Calculated properties

We ran r²SCAN ΔSCF on r²SCAN+rVV10 geometries on an O atom (in a molecule with no bond to the surface; bonded to 2 H; accepting an H bond from O, donating 2 H bonds to O) of intact adsorbed H2O on α-cristobalite SiO2(101) with 2.4 OSiMe3 and 2.4 OH per nm² (coverage 0.61 per nm²) (remark: not checked against measurements; one of several forms of this termination) and found that its ΔE_B(O 1s) relative to O bound to 2 H in H2O(g) is -2.19 eV, its initial-state component of the O 1s binding energy shift with respect to O coordinated by 2 H atoms in gaseous H2O is -0.32 eV and its O 1s final-state shift (screening part only) vs. O bonded to 2 H in H2O(g) is -1.87 eV. When an O atom (bonded to 2 Hf at 1.89 to 2.07 Å with an angle of 144°; 0.0 Å from the defect's centre; 2.0 Å into the amorphous HfO2 from the interface) at an O dangling bond (backed by one Hf) (charge -1; 2.0 Å into the amorphous HfO2 from the interface) in a stack of monolayer WS2 capped with amorphous HfO2 is calculated with PBEsol ΔSCF on HSE06+D3(BJ) geometries (remark: atoms' shifts narrowly missed their lab check; one small model of the interface), the E_B(O 1s, with defect) − E_B(O 1s, same atom without defect) is -1.37 eV, the O 1s core-level shift in the initial-state approximation, with respect to the same atom in the absence of the defect is -0.71 eV and the core-hole screening contribution to the O 1s shift with respect to the same atom in the absence of the defect is -0.66 eV. When an O atom (bonded to C and Si, and to Ru of the surface; one of 2 alike) of intact adsorbed (3-aminopropyl)triethoxysilane on Ru(0001), with a quarter layer of O in hcp hollows (2×2) (coverage 0.57 per nm²) is calculated with r²SCAN ΔSCF on r²SCAN+rVV10 geometries (remark: not checked against measurements), the core-level O 1s binding-energy shift (relative to O bonded to C and Si in gaseous APTES, after adding the adsorbate-free surface's work function) is 0.23 eV, the initial-state part of the O 1s shift (relative to O bonded to C and Si in gaseous APTES, after adding the adsorbate-free surface's work function) is 2.38 eV and the final-state (screening) part of the O 1s shift (relative to O bonded to C and Si in gaseous APTES, after adding the adsorbate-free surface's work function) is -2.15 eV. We ran PBEsol ΔSCF on HSE06 geometries on an O atom (bonded to 1 Ga at 1.84 Å, 1 Zn at 1.98 Å and 1 In at 2.04 Å; 2.6 Å from the defect's centre; 6.4 Å into the amorphous InGaZnO4 from the other interface) at an O vacancy with added F (charge +1; 6.3 Å into the amorphous InGaZnO4 from the interface) in a stack of all-amorphous Al2O3-on-InGaZnO4 stack (remark: atoms' shifts narrowly missed their lab check; one small model of the interface) and found that its E_B(O 1s, with defect) − E_B(O 1s, same atom without defect) is 0.65 eV, its O 1s core-level shift in the initial-state approximation, with respect to the same atom in the absence of the defect is 0.51 eV and its core-hole screening contribution to the O 1s shift with respect to the same atom in the absence of the defect is 0.14 eV. When the O atom (of those within 4 Å) whose 1s level changes most at an O vacancy (charge +2) in amorphous In-Zn oxide (In:Zn = 1:1) is calculated with HSE06 ΔSCF on r²SCAN geometries (remark: not checked against measurements; a learned potential made the glass; without the cell's charged background, about 0.2 eV higher per unit of positive charge; some sites aren't minima in HSE06; some sites include a lasting rearrangement of the glass), the O 1s core-level binding energy shift relative to the O average in the defect-free film, averaged over the 6 sites bonded to 1 In and 3 Zn is 0.63 eV. We ran PBEsol ΔSCF on r²SCAN geometries on Ge on Zr's site next to Mg on Zr's site in monoclinic ZrO2 (space group P21/c) (charge -2, atom: O with 1 Ge at 1.83 Å, 1 Mg at 2.12 Å and 1 Zr at 2.12 Å, 1.8 Å from the defect) (remark: such values missed their lab check) and found that its O 1s BE shift referenced to the same crystallographic site in the pristine host is -0.42 eV and its O 1s XPS chemical shift vs. the mean of all oxygen sites in the defect-free crystal is -0.64 eV. When an O atom (bonded to 3 Ga of the surface) of reacted N2O (split into N2 (with no bond to the surface) and O (on Ga)) on clean GaAs(110) (coverage = 0.74/nm2) is calculated with PBEsol ΔSCF on r²SCAN+rVV10 geometries (remark: not checked against measurements; other products may be lower), the O 1s BE shift (reference: O attached to N in N2O vapor) is -6.65 eV. We ran HSE06 ΔSCF on r²SCAN+rVV10 geometries on an O atom (in C2H3O2, which has no bond to the surface; bonded to C; accepting 3 H bonds from N; one of 2 alike) of reacted acetic acid (split into C2H3O2 (with no bond to the surface) and H (on N)) on AlN(10-10), with one NH2 on each top Al and one H on each top N (coverage 1.08 per nm²) (remark: not checked against measurements; other products may be lower) and found that its O 1s BE shift (reference: O attached to C in AcOH vapor) is -3.34 eV. We ran PBEsol ΔSCF on r²SCAN+rVV10 geometries on an O atom (in O3Ru; bonded to Ru, and to Si of the surface) of reacted RuO4 (split into O2Ru (on Ge and Si), O (on Si) and O (on Ge and Si)) on Si0.5Ge0.5(100) slab with one Si-bound OH and one Ge-bound H per dimer, alternating between the two sides of the row (coverage = 0.82/nm2) (remark: not checked against measurements; one random arrangement of the alloy; other products may be lower; less sure, as electrons probably drifted into a level that the hole pulls down) and found that its O 1s BE shift (reference: O attached to Ru in RuO4 vapor) is -4.40 eV. We ran HSE06 ΔSCF on r²SCAN geometries on an O atom (of a hydroxyl; neighbours Zn at 2.14 Å (which has 4 O), In at 2.24 Å (6 O), In at 2.38 Å (6 O); H at 0.988 Å; 0.99 Å from the defect) at interstitial H (charge -1; as a hydroxyl; nearest metals In at 2.6 Å, In at 2.6 Å, In at 2.8 Å, In at 2.9 Å and Zn at 2.9 Å) in amorphous In-Ga-Zn-O (In:Ga:Zn = 10:1:1) (remark: a learned potential made the glass; metals trap two of the electrons, and in HSE06 such forms are almost never as stable as charge +1; includes a lasting rearrangement of the glass; without the cell's charged background, about 0.2 eV higher per unit of positive charge) and found that its oxygen 1s core-level binding energy minus its mean value in the film without defects is 1.10 eV. We ran PBEsol ΔSCF on r²SCAN+rVV10 geometries on an O atom (bonded to Mo) of intact adsorbed MoO2Cl2 on pristine Pd(111) (coverage = 0.95/nm2) (remark: not checked against measurements; at best metastable, as a reacted form is lower) and found that its O 1s BE shift (after adding the work function of the surface without adsorbates, reference: O attached to Mo in MoO2Cl2 vapor) is -3.59 eV. We ran r²SCAN ΔSCF on an O atom (bonded to 2 Ti at 2.22 to 2.26 Å, 2 Hf at 2.26 Å and 1 La at 2.44 Å; bonded to the added La; 1.6 Å into the orthorhombic Hf0.5Zr0.5O2 from the electrode's outer plane that the polarization points towards) at La on Ti's site (0.3 Å outside the electrode's outer plane that the polarization points towards) in a stack of orthorhombic Hf0.5Zr0.5O2 slab between the (111) surfaces of two TiN electrodes, with a further 5.6 O atoms per square nanometre (remark: atoms' shifts narrowly missed their lab check; one small model of the interface; the oxide has a head-to-head domain wall) and found that its E_B(O 1s, with defect) − E_B(O 1s, same atom without defect) is -0.52 eV.